{"compound": "WF on Si-terminated tetragonal WSi2(112) with 9.6 preadsorbed F atoms per nm²", "system": "1.24 nm² cell", "method": "rev-vdW-DF2", "remark": "the surface itself rearranges; may include a further rebuilding of the surface", "nearest-neighbour W_ads–Si_surf distance [Å]": 2.52, "shortest bond from adsorbate W to surface W [Å]": 3.00, "intra-adsorbate W–F bond length [Å]": 1.86}